{"formula": "Zn₂MgTe₃(11-20)", "sg": "P3m1", "case": "8.7 Å slab", "xc": "LDA", "valence band maximum below the vacuum level [eV]": 5.61}
{"formula": "Hg6SeTe5", "sg": "Cm", "case": "(010) surface, 20.5 Å film", "xc": "PBE+D3", "valence band maximum below the vacuum level [eV]": 4.73}
{"formula": "ZrO₂", "case": "(100)-oriented slab, t ≈ 9 Å, outermost Zr atoms replaced with Hf", "xc": "HSE03", "valence band maximum below the vacuum level [eV]": 5.92}
{"formula": "ordered BiSbSe₀.₅Te₂.₅", "sg": "P2/m", "case": "2D sheet, 2-layer-thick film", "xc": "HSE06", "valence band maximum below the vacuum level [eV]": 5.05}
{"formula": "AlSb(110)", "case": "19.8 Å slab", "measured": "ionisation energy = 5.15 eV (single crystal, (110) face, photoelectric threshold)", "xc": "HSE06@PBE", "valence band maximum below the vacuum level [eV]": 5.13}
{"formula": "1T-GeI₂", "case": "2D sheet, 1 ML", "xc": "LDA", "valence band maximum below the vacuum level [eV]": 5.85}
{"formula": "ordered Hf₀.₅Zr₀.₅Se₂(100)", "sg": "I-4m2", "case": "7.9 Å slab", "xc": "HSE06", "valence band maximum below the vacuum level [eV]": 5.88}
{"formula": "PbBr₂", "sg": "Cmce", "case": "2D sheet, 3-layer-thick film", "xc": "r²SCAN", "valence band maximum below the vacuum level [eV]": 7.18}
{"formula": "GaInScN₃(11-20)", "sg": "P3m1", "case": "6.3 Å slab", "xc": "RPBE", "valence band maximum below the vacuum level [eV]": 4.15}
{"formula": "ZrGeO₄(100)", "sg": "I-4m2", "case": "7.7 Å slab", "xc": "r2SCAN+rVV10", "valence band maximum below the vacuum level [eV]": 6.94}
{"formula": "SrLiSbS₃(001)", "sg": "P2₁/c", "case": "12.1 Å slab", "xc": "HSE06@PBE", "valence band maximum below the vacuum level [eV]": 5.47}
{"formula": "AgCuGeSe3", "sg": "Cm", "case": "(010) surface, 8.2 Å film", "xc": "PBE+D3", "valence band maximum below the vacuum level [eV]": 5.10}
{"formula": "monoclinic HfO2", "sg": "P21/c", "case": "(010) surface, 5.2 Å film", "xc": "HSE06@PBE", "valence band maximum below the vacuum level [eV]": 5.09}
{"formula": "GaAl2As3", "sg": "Imm2", "case": "(100) surface, 4.0 Å film", "xc": "GGA-PBEsol", "valence band maximum below the vacuum level [eV]": 5.53}
{"formula": "AgP₂(001)", "sg": "P2₁/c", "case": "14.2 Å slab", "xc": "GGA-PBEsol", "valence band maximum below the vacuum level [eV]": 5.21}
{"formula": "ZrHf₂SSe₅", "sg": "Cm", "case": "2D sheet, 2-layer-thick film", "xc": "LDA", "remark": "doubtful", "valence band maximum below the vacuum level [eV]": 5.80}